Computed values

With r2SCAN meta-GGA, we obtain for Al2CoY [Cmmm, #65] a field gradient Vzz (Y) of 3.59 ×10²¹ V/m², a field gradient's asymmetry (Y) of 0.07, a field gradient Vzz (Co) of -5.18 ×10²¹ V/m², a field gradient's asymmetry (Co) of 0.12, a quadrupole coupling size (Co) of 52.6 MHz and a highest NQR line (Co) of 11.3 MHz. Calculations on WO(PO4) [Fddd] with r²SCAN+U yield a net moment of 0.0 μB/atom. Calculations on Ba2SrGe12O27 [C2] with HSE06 hybrid DFT yield a calculated band gap of 5.2 eV. Calculations on Ta3P [P4_2/n, #86] with r2SCAN meta-GGA yield a nearest neighbours (Ta–P) of 2.56 Å. Calculations on CuInZrS3 [P21/m] with r2SCAN meta-GGA yield a hydrostatic bulk modulus of 38.2 GPa. With r2SCAN meta-GGA, we obtain for Zn4CuMg [Pmma, #51] a mean Bader charge (Mg) of 1.56 e, a mean Bader charge (Cu) of -0.47 e and a mean Bader charge (Zn) of -0.27 e. With r2SCAN meta-GGA, we obtain for Zn2AgHf [Cmcm, #63] a mean Bader charge (Hf) of 1.53 e, a mean Bader charge (Ag) of -0.96 e and a mean Bader charge (Zn) of -0.28 e. Calculations on Ta4GeSi [P4/mcc] with r2SCAN meta-GGA yield a mean Bader basin volume (Ta) of 16.3 Å³, a mean Bader basin volume (Ge) of 17.2 Å³ and a mean Bader basin volume (Si) of 15.8 Å³. With r2SCAN meta-GGA, we obtain for Pd4SrBaGe2 [P-6m2, #187] (remark: metallic, and in good metals electrons carry most of the heat) a bulk over shear modulus of 2.90, a longitudinal sound speed of 3.70 km/s, a transverse sound speed of 1.80 km/s, a mean sound speed of 2.02 km/s, a Debye temperature of 213 K and a minimum lattice thermal conductivity of 0.51 W/(m K). With r2SCAN meta-GGA, we obtain for Sn4Pd3IrSr2 [P-4m2, #115] an energy of formation of -0.7 eV/atom. With r²SCAN+rVV10, we obtain for C7H12N4O5 [P2_1, #4] an electron density of states mass of 24 m_e, an effective density of conduction states at 300 K of 2.9e+21 per cm³, a distance to the next conduction band of 0.00 eV, a hole mass of 23 m_e, a hole density of states mass of 20 m_e and an effective density of valence states at 300 K of 2.2e+21 per cm³. Calculations on BeMnGa4Se8 [P-4] with r2SCAN meta-GGA yield a mean electron mass of 0.42 m_e.